cubic perovskite CsCaF3 (space group Pm-3m, No. 221)
functional: PBEsol
atomic volume: 18.2 Å³/atom

Al2AsSb (space group P-4m2, No. 115)
functional: PBE
reciprocal of the direction-averaged inverse hole effective mass: 0.177 m_0
VRH shear modulus G: 34.41 GPa
Hill Young's modulus EH: 86.24 GPa
C11: 109.4 GPa
C12: 22.27 GPa